Simulation summary

ZrSeTe (space group P-6m2, No. 187), neutral Te antisite on the Se site, 24-atom cell
functional: DFT-PBE
D(E) averaged from about 0.4 eV below to about 0.4 eV above EF: 0.512 states/eV per atom

delta-WN (space group P-6m2)
functional: DFT-PBEsol
remark: doubtful: it includes the strain energy of another functional's geometry
formation energy: -0.29 eV/atom
experiment: formation enthalpy -24.5 kJ/mol (δ, WC-type, 298 K)

delta′-NbN (space group P63/mmc), (10-10) surface, 5.1 Å film
functional: DFT-PBE
E_vac − EF: 3.40 eV
experiment: NbN (phase not stated): work function 3.92 eV

GeBi2Te4 (space group R3m, No. 160), sheet, 1 layer
functional: DFT (LDA)
remark: doubtful
electron affinity: 5.16 eV

K2Li8TaNbO10 (space group P1, No. 1)
functional: SevenNet-0 (machine-learned potential)
formation energy: -2.26 eV/atom

Nb2SSe3 (space group P3m1, No. 156)
functional: DFT-PBE
remark: doubtful
D(E) averaged from about 0.4 eV below to about 0.4 eV above EF: 0.709 states/eV per atom

(100)-oriented PdNi3 surface (space group Pmmn, No. 59), 4.1 Å film
functional: DFT-PBEsol
E_vac − EF: 5.16 eV

K2ClBr (space group R-3m, No. 166), substitutional O impurity at the Cl site, 1 in 7
functional: HSE06+D3(BJ)
computed energy of the lowest unoccupied state relative to the highest occupied state: 3.568 eV
net spin magnetic moment per cell: 1 μ_B
highest spin magnetic moment among all atomic sites: 0.741 μ_B

(11-20)-oriented CuPt-type InGaP2 surface, 4.0 Å film
functional: DFT-r2SCAN
VBM depth below vacuum: 5.76 eV

TiMoAl10 (space group P312, No. 149), substitutional Ge impurity at the Al site (site 4 of 5), 1 in 30
functional: DFT-PBEsol
remark: doubtful
D(E) averaged from about 0.4 eV below to about 0.4 eV above EF: 0.434 states/eV per atom

CsTlI2Br (space group P4/mmm)
functional: DFT (LDA)
remark: doubtful: the cell and its end members may not have kept one structure
energy relative to the composition-weighted average of CsTlBr3 and CsTlI3 in their Pm-3m forms: 2.700 meV/atom

Co3Pd (space group Imm2)
functional: MEAM (force field)
remark: without LO-TO splitting
highest-frequency Γ mode without LO–TO splitting: 327 cm⁻¹

MoW3O12 (space group Im-3m, No. 229)
functional: DFT-r2SCAN
remark: doubtful
conduction-band effective mass: 0.25 mₑ

α-SnS (space group Pnma), (010) surface, 4.0 Å film
functional: PBE+rVV10L
electron affinity: 3.84 eV
experiment: SnS (Pnma): electron affinity 3.65 eV (single crystal, 300 K, XPS and IPES)

LaAu (space group Cmcm), (010) surface, 5.7 Å film
functional: DFT-r2SCAN
E_vac − EF: 2.60 eV

(110)-oriented CoNiAl2 surface (space group Pmm2, No. 25), 8.7 Å film
functional: DFT-PBEsol
E_vac − EF: 4.63 eV

(11-20)-oriented LiAgCl2 surface (space group R-3m, No. 166), 7.4 Å film
functional: DFT-PBE
remark: doubtful: it includes the strain energy of another functional's geometry
specific surface energy: 0.20 J/m2

lonsdaleite (carbon), neutral interstitial H atom, 72-atom cell
functional: r2SCAN+rVV10
net spin magnetic moment per cell: 1 μ_B
highest spin magnetic moment among all atomic sites: 0.142 μ_B

Al3PN2 (space group Cmc21)
functional: DFT-PBE
cell parameter a: 10.21 Å
b-axis lattice constant: 5.811 Å
cell length c: 5.384 Å
density: 2.909 g/cm3
avg. NN distance rNN: 1.998 Å
closest atom–atom distance: 1.923 Å

Ti2HfCN2 (space group I4mm), neutral Ti-on-Hf antisite, 30-atom cell
functional: DFT-PBEsol
D(E) averaged from about 0.4 eV below to about 0.4 eV above EF: 0.318 states/eV per atom

Ba2LaSbO6 (space group R-3, No. 148), neutral vacant Sb site, 40-atom cell
functional: r2SCAN+D4
computed maximum bandgap in the neighbourhood of the Fermi energy: 4.377 eV
computed energy of the lowest unoccupied state relative to the highest occupied state: 0.000 eV

rutile TiO2 (space group P42/mnm)
functional: revPBE
computed electronic band gap: 1.88 eV
experiment: band gap 3.0 eV (rutile)

Hf4SeS7 (space group P3m1, No. 156)
functional: PBE+D3(BJ)
formation energy: -1.65 eV/atom

(11-20)-oriented Pb5SSe2Te2 surface (space group R3m, No. 160), 4.4 Å film
functional: DFT-PBEsol
electron affinity: 3.40 eV

Ga2TeSe (space group P3m1, No. 156), sheet, 2 layers
functional: PBE+D3
VBM depth below vacuum: 4.94 eV

NaSc2AgO4 (space group C2/m)
functional: DFT-PBEsol
cell volume per atom: 12.0 Å^3/atom

HgZnSeS (space group R3m, No. 160)
functional: r2SCAN+D3(BJ)
cell volume per atom: 23.8 Å^3/atom

1T-SnSSe, substitutional P impurity at the Se site, under +0.75% of biaxial strain in the (0001) plane, 11.1% P
functional: DFT-HSE06
remark: doubtful
net spin magnetic moment per cell: 1 μ_B
highest spin magnetic moment among all atomic sites: 0.146 μ_B

Al4AsP3O16 (space group I-4, No. 82)
functional: MACE-MPA-0+D3(BJ) (machine-learned potential)
cell volume per atom: 15.6 Å^3/atom

(101)-oriented LaCo2Ge2 surface (space group I4/mmm, No. 139), 3.8 Å film
functional: DFT-PBE
specific surface energy: 1.34 J/m2

HfZrTaSe6 (space group Cm), sheet, 2 layers
functional: optB88-vdW
D(E) averaged from about 0.2 eV below to about 0.2 eV above EF: 0.317 states/eV per atom

Sc6AlInN8 (space group Pm)
functional: DFT (LDA)
remark: doubtful: it includes the strain energy of another functional's geometry
energy relative to the composition-weighted average of Sc3InN4 and Sc3AlN4 in their P21/m forms: 15.60 meV/atom